monoclinic HfO<sub>2</sub>, O-site N, charge +2, spin 1/2, on the O site with 3 Hf at a mean 2.08 Å, about C1 symmetry, nucleus: Hf with 6 O at 2.03 to 2.28 Å and 1 N at 2.14 Å, 2.14 Å from the atom with the most spin by r2SCAN on HSE06 geometries (remark: the isotropic part lacks core polarization) → Hf-177 isotropic HFCC -11.4 MHz, ¹⁷⁷Hf anisotropic hyperfine parameter b (A∥ = a + 2b) 0.86 MHz